* CdAl₄As₄Te (R3m), with the lattice vectors of CdAl₄P₄Te: r²SCAN mean nearest-neighbour (NN) spacing 2.430 Å, average distance from the As site to its 4 nearest neighbors 2.414 Å